DFT results

a-In-Ga-O (cation ratio In:Ga = 2:1), O atom (neighbours Ga at 1.79 Å (which has 4 O), Ga at 1.80 Å (4 O); 2.17 Å from the defect) at an O vacancy holding one H (charge +1; as H on metal; the missing O was bonded to 2 In and 1 Ga; nearest metals In at 1.9 Å, In at 2.1 Å, Ga at 2.6 Å, Ga at 3.1 Å and Ga at 3.3 Å)
functional: DFT (r2SCAN)
remark: such values missed their lab check; a learned potential made the glass; the sign means little, as η is near 1
C_Q(¹⁷O): -4.70 MHz
EFG tensor asymmetry: 0.98

a-InGaZnO4 model prepared by cooling at 270 K/ps, O atom (bonded to 2 In and 1 Ga; 2.65 Å from the defect) at interstitial H (charge -1; as H on metal; nearest metals Zn at 1.6 Å, Zn at 2.0 Å, In at 2.7 Å, Ga at 2.8 Å and Zn at 3.1 Å)
functional: DFT (r2SCAN)
remark: such values missed their lab check; a learned potential made the glass; usually not the lowest form at this charge; includes a lasting rearrangement of the glass
C_Q(¹⁷O): 4.52 MHz
EFG tensor asymmetry: 0.26

amorphous In-Ga-Zn oxide (In:Ga:Zn = 5:1:3), O atom (bonded to 4 Zn; 3.06 Å from the defect) at an O vacancy (charge 0; the missing O was bonded to 2 In and 2 Zn; nearest metals Zn at 1.7 Å, Zn at 1.8 Å, In at 2.4 Å, In at 2.7 Å and Zn at 2.7 Å)
functional: HSE06 on r²SCAN geometries
remark: such values missed their lab check; a learned potential made the glass
C_Q(¹⁷O): 2.65 MHz

a-In–Ga–Zn–O with cation ratio In:Ga:Zn = 3:1:1, O atom (bonded to 1 In and 3 Zn; to 1 In and 2 Zn without the defect; 2.68 Å from the defect) at interstitial H (charge +1; as a hydroxyl; nearest metals Zn at 2.5 Å, In at 2.7 Å, Zn at 2.7 Å, In at 2.8 Å and Zn at 2.8 Å)
functional: DFT (r2SCAN)
remark: such values missed their lab check; a learned potential made the glass
C_Q(¹⁷O): 4.81 MHz
EFG tensor asymmetry: 0.20

amorphous form of In2O3, O atom (bonded to 4 In; 3.94 Å from the defect) at interstitial H (charge +1; as a hydroxyl; nearest metals In at 2.6 Å, In at 2.6 Å, In at 2.9 Å, In at 3.0 Å and In at 3.2 Å)
functional: HSE06 on r²SCAN geometries
remark: such values missed their lab check; a learned potential made the glass
C_Q(¹⁷O): 1.20 MHz

a-In–Ga–Zn–O with cation ratio In:Ga:Zn = 2:1:1, O atom (bonded to 2 In and 1 Ga; 2.96 Å from the defect) at an O vacancy holding one H (charge -1; as H on metal; the missing O was bonded to 4 In; nearest metals In at 1.9 Å, In at 2.4 Å, In at 2.7 Å, In at 2.9 Å and In at 3.5 Å)
functional: DFT (r2SCAN)
remark: such values missed their lab check; a learned potential made the glass; it may ionize in a larger cell; metals trap two of the electrons, and in HSE06 such forms are almost never as stable as charge +1
C_Q(¹⁷O): 5.86 MHz
EFG tensor asymmetry: 0.51

a-Ga-Zn-O (cation ratio Ga:Zn = 1:2), O atom (bonded to 1 Ga and 3 Zn; to 3 Zn without the defect; 3.99 Å from the defect) at an O vacancy holding one H (charge -1; as H on metal; the missing O was bonded to 1 Ga and 3 Zn; nearest metals Zn at 1.5 Å, Zn at 1.6 Å, Zn at 1.8 Å, Zn at 2.0 Å and Zn at 3.3 Å)
functional: DFT (r2SCAN)
remark: such values missed their lab check; a learned potential made the glass; metals trap two of the electrons, and in HSE06 such forms are almost never as stable as charge +1
C_Q(¹⁷O): 2.66 MHz
EFG tensor asymmetry: 0.14

a-In–Ga–Zn–O with cation ratio In:Ga:Zn = 4:2:3, O atom (bonded to 2 In and 2 Zn; 3.50 Å from the defect) at interstitial H (charge -1; as a hydroxyl; nearest metals Zn at 2.3 Å, Ga at 2.5 Å, Zn at 2.6 Å, In at 2.8 Å and Zn at 2.9 Å)
functional: DFT (r2SCAN)
remark: such values missed their lab check; a learned potential made the glass; it may ionize in a larger cell; metals trap two of the electrons, and in HSE06 such forms are almost never as stable as charge +1; includes a lasting rearrangement of the glass
C_Q(¹⁷O): 4.34 MHz
EFG tensor asymmetry: 0.26

a-In–Ga–Zn–O with cation ratio In:Ga:Zn = 1:2:1, O atom (bonded to 2 Ga and 1 Zn; 3.37 Å from the defect) at an O vacancy holding one H (charge +1; as H on metal; the missing O was bonded to 1 In and 2 Ga; nearest metals Ga at 1.9 Å, In at 2.0 Å, Ga at 2.9 Å, In at 3.1 Å and Zn at 3.3 Å)
functional: DFT (r2SCAN)
remark: such values missed their lab check; a learned potential made the glass; includes a lasting rearrangement of the glass
C_Q(¹⁷O): 5.34 MHz
EFG tensor asymmetry: 0.84

amorphous In-Ga-Zn oxide (In:Ga:Zn = 2:1:2), O atom (bonded to 2 Ga and 1 Zn at 1.81 to 2.01 Å), defect-free, quenched sample 1
functional: DFT (r2SCAN)
remark: such values missed their lab check; a learned potential made the glass
C_Q(¹⁷O): -4.83 MHz
EFG tensor asymmetry: 0.59

a-In–Ga–Zn–O with cation ratio In:Ga:Zn = 5:1:6, O atom (bonded to 2 In, 1 Ga and 1 Zn; 3.24 Å from the defect) at an O vacancy holding two H (charge 0; as two H on metals; the missing O was bonded to 2 In and 1 Ga; nearest metals Ga at 1.8 Å, In at 2.1 Å, Zn at 3.0 Å, In at 3.2 Å and Zn at 3.4 Å)
functional: HSE06 on r²SCAN geometries
remark: such values missed their lab check; a learned potential made the glass; includes a lasting rearrangement of the glass
C_Q(¹⁷O): 3.84 MHz

amorphous In-Ga oxide (In:Ga = 1:5), O atom (bonded to 3 Ga; 3.85 Å from the defect) (the higher in coupling of 2 such) at interstitial H (charge +1; as a hydroxyl; nearest metals Ga at 2.4 Å, Ga at 2.6 Å, In at 2.7 Å, Ga at 2.9 Å and Ga at 3.6 Å)
functional: HSE06 on r²SCAN geometries
remark: such values missed their lab check; a learned potential made the glass
C_Q(¹⁷O): 6.42 MHz

a-In-Zn-O (cation ratio In:Zn = 2:1), O atom (bonded to 2 In and 2 Zn; to 2 In and 1 Zn without the defect; 2.65 Å from the defect) at interstitial H (charge -1; as H on metal; nearest metals In at 1.8 Å, In at 2.1 Å, In at 2.7 Å, Zn at 3.1 Å and Zn at 3.4 Å)
functional: DFT (r2SCAN)
remark: such values missed their lab check; a learned potential made the glass; usually not the lowest form at this charge; the sign means little, as η is near 1
C_Q(¹⁷O): -2.57 MHz
EFG tensor asymmetry: 0.90

a-In-Zn-O (cation ratio In:Zn = 1:2), O atom (bonded to 1 In and 4 Zn; to 2 In and 3 Zn without the defect; 2.77 Å from the defect) at interstitial H (charge -1; as H on metal; nearest metals In at 1.9 Å, In at 1.9 Å, In at 3.1 Å, Zn at 3.1 Å and Zn at 3.2 Å)
functional: LAK on r²SCAN geometries
remark: such values missed their lab check; a learned potential made the glass; usually not the lowest form at this charge
C_Q(¹⁷O): 2.93 MHz

a-In-Zn-O (cation ratio In:Zn = 1:1), O atom (bonded to 3 In and 1 Zn; 3.63 Å from the defect) at interstitial H (charge +1; as a hydroxyl; nearest metals In at 2.5 Å, In at 2.6 Å, In at 2.9 Å, In at 3.2 Å and Zn at 3.2 Å)
functional: HSE06 on r²SCAN geometries
remark: such values missed their lab check; a learned potential made the glass; includes a lasting rearrangement of the glass
C_Q(¹⁷O): -2.91 MHz

amorphous In-Ga-Zn oxide (In:Ga:Zn = 1:3:6), O atom (bonded to 1 In, 1 Ga and 1 Zn; 2.85 Å from the defect) at an O vacancy holding one H (charge +1; as H on metal; the missing O was bonded to 1 Ga and 3 Zn; nearest metals Ga at 1.7 Å, Zn at 2.1 Å, Zn at 2.4 Å, Zn at 2.8 Å and Zn at 3.3 Å)
functional: HSE06 on r²SCAN geometries
remark: such values missed their lab check; a learned potential made the glass
C_Q(¹⁷O): 5.92 MHz

a-In–Ga–Zn–O with cation ratio In:Ga:Zn = 2:3:1, O atom (bonded to 1 In and 2 Ga; 3.65 Å from the defect) at interstitial H (charge -1; as H on metal; nearest metals Ga at 1.8 Å, In at 2.0 Å, Ga at 2.8 Å, Ga at 3.0 Å and Ga at 3.2 Å)
functional: DFT (r2SCAN)
remark: such values missed their lab check; a learned potential made the glass; usually not the lowest form at this charge
C_Q(¹⁷O): 6.03 MHz
EFG tensor asymmetry: 0.47

a-In–Ga–Zn–O with cation ratio In:Ga:Zn = 2:2:1, O atom (bonded to 3 In at 2.06 to 2.10 Å), pristine, quenched model 1
functional: r²SCAN with semicore states
remark: such values missed their lab check; a learned potential made the glass
C_Q(¹⁷O): 4.91 MHz

amorphous In-Ga-Zn oxide (In:Ga:Zn = 3:2:1), O atom (bonded to 3 In and 1 Zn at 2.01 to 2.20 Å), defect-free, quenched sample 1
functional: HSE06 on r²SCAN geometries
remark: such values missed their lab check; a learned potential made the glass
C_Q(¹⁷O): 3.25 MHz

a-In-Ga-O (cation ratio In:Ga = 3:1), O atom (neighbours Ga at 1.88 Å (which has 4 O), Ga at 1.91 Å (4 O), In at 2.19 Å (5 O), In at 2.55 Å (6 O); 2.25 Å from the defect) at an O vacancy (charge +2; the missing O was bonded to 4 In and 1 Ga; nearest metals Ga at 2.2 Å, In at 2.2 Å, In at 2.4 Å, In at 2.5 Å and In at 2.6 Å)
functional: DFT (r2SCAN)
remark: such values missed their lab check; a learned potential made the glass; includes a lasting rearrangement of the glass
C_Q(¹⁷O): -2.39 MHz
EFG tensor asymmetry: 0.75

a-In-Zn-O (cation ratio In:Zn = 1:5), O atom (bonded to 1 In and 3 Zn; 3.25 Å from the defect) at interstitial H (charge -1; as a hydroxyl; nearest metals In at 2.3 Å, Zn at 2.4 Å, Zn at 2.5 Å, Zn at 2.5 Å and Zn at 2.6 Å)
functional: LAK on r²SCAN geometries
remark: such values missed their lab check; a learned potential made the glass; metals trap two of the electrons, and in HSE06 such forms are almost never as stable as charge +1
C_Q(¹⁷O): 2.29 MHz

a-In–Ga–Zn–O with cation ratio In:Ga:Zn = 10:1:1, O atom (bonded to 4 In; to 3 In without the defect; 3.29 Å from the defect) at an O vacancy (charge +2; the missing O was bonded to 4 In; nearest metals In at 2.1 Å, In at 2.3 Å, In at 2.7 Å, In at 2.9 Å and In at 3.2 Å)
functional: LAK on r²SCAN geometries
remark: such values missed their lab check; a learned potential made the glass
C_Q(¹⁷O): -3.62 MHz

amorphous In-Ga oxide (In:Ga = 1:2), O atom (bonded to 1 In and 3 Ga; to 1 In and 2 Ga without the defect; 3.75 Å from the defect) at an O vacancy (charge +2; the missing O was bonded to 2 In and 2 Ga; nearest metals In at 2.1 Å, Ga at 2.4 Å, Ga at 2.5 Å, In at 2.5 Å and Ga at 3.6 Å)
functional: DFT (r2SCAN)
remark: such values missed their lab check; a learned potential made the glass
C_Q(¹⁷O): 2.72 MHz
EFG tensor asymmetry: 0.55

a-In–Ga–Zn–O with cation ratio In:Ga:Zn = 4:1:1, O atom (bonded to 4 In; 3.38 Å from the defect) at an O vacancy (charge +2; the missing O was bonded to 3 In and 1 Ga; nearest metals In at 2.2 Å, In at 2.4 Å, Ga at 2.6 Å, In at 2.8 Å and In at 3.8 Å)
functional: LAK on r²SCAN geometries
remark: such values missed their lab check; a learned potential made the glass
C_Q(¹⁷O): -2.36 MHz